crystal; symmetry; functional; remark; result
ScHf6N; C2/c; r2SCAN; -; magnetic moment 0.00 Bohr magnetons per atom
Mg3NF3(100) [Pm-3m] with a CrO2(100) [P4_2/mnm] overlayer; -; r²SCAN+rVV10; -; "d_min (film–substrate) 1.97 angstrom; interface dipole 2.06 eV"
Fm-3m MgO(100) on Fm-3m Mg2Si(110); -; r²SCAN+rVV10 with HSE06 band edges; -; "barrier height for holes going from MgO to Mg2Si -3.34 eV; barrier height for electrons going from Mg2Si to MgO 2.81 eV"
Fm-3m NbN(100) on P-62m Pd2Si(10-10); -; r²SCAN+rVV10; -; "d_min (film–substrate) 2.17 angstrom; ΔΦ (NbN relative to Pd2Si) -1.52 eV"
Fd-3m ZnGa2O4(100) on Fdd2 Sr3As4(110); -; r²SCAN+rVV10; -; "W_sep 1.64 J m-2; d_min (film–substrate) 2.33 angstrom; interface dipole 1.69 eV"
HfZrO4(001) [P-1] [baddeleyite (001)] with a Ba2ZrS4(001) [I4/mmm] overlayer; -; r²SCAN+rVV10; -; "W_sep 1.14 J m-2; d_min (film–substrate) 2.63 angstrom; interface dipole -1.51 eV"
MgGeP2; I-42d; r2SCAN; -; mean atomic volume 22.1 Å^3/atom
Fm-3m Co2MnGe(100) on P4/nmm PbClF(001); -; r²SCAN+rVV10; this method failed a lab check: work of separation; W_sep 0.902 J m-2
GaN–AlxGa1−xN (x = 0.75) heterointerface on a (0001) Al0.3125Ga0.6875N substrate; -; HSE06 + spin-orbit coupling; this method failed a lab check: barrier for holes; barrier height for holes going from GaN to Al0.75Ga0.25N 0.526 eV
Fm-3m Ag(100) on C2/m Lu2Si2O7(010), fit 2; -; r²SCAN+rVV10; this method failed a lab check: work of separation; W_sep 0.854 J m-2
WS2 on Bi2Te3; -; r²SCAN+rVV10; -; "binding energy per unit area 15.2 meV/Å²; interlayer distance d 3.54 angstrom; interface dipole 0.0256 eV"
MgTe(10-10) [P6_3mc]/YF3(101) [Pnma] heterojunction; -; r²SCAN+rVV10 with HSE06 band edges; -; "barrier height for holes going from MgTe to YF3 5.91 eV; barrier height for electrons going from YF3 to MgTe -1.29 eV"
CuAl(11-2) [C2/m] with a FeNi(100) [P4/mmm] overlayer; -; r²SCAN+rVV10; -; "W_sep 4.20 J m-2; d_min (film–substrate) 2.31 angstrom; ΔΦ (FeNi relative to CuAl) 0.0356 eV"
P4/nmm PrOCl(001) on I-42m Cu2CdGeTe4(001); -; r²SCAN+rVV10 with HSE06 band edges; 4f levels left out; "barrier height for holes going from PrOCl to Cu2CdGeTe4 -3.21 eV; barrier height for electrons going from Cu2CdGeTe4 to PrOCl 2.16 eV"
P63/mmc Mg(0001) on Fm-3m LaN(100); -; r²SCAN+rVV10 with HSE06 band edges; this method failed a lab check: a barrier's change between two metals on one substrate; "n-type Schottky barrier height -0.468 eV; p-type Schottky barrier height 1.11 eV"
Cs2P3(111) [Fmmm] with a MoSe2(0001) [P6_3/mmc] overlayer; -; r²SCAN+rVV10; -; "W_sep 0.319 J m-2; d_min (film–substrate) 3.50 angstrom; interface dipole 1.75 eV"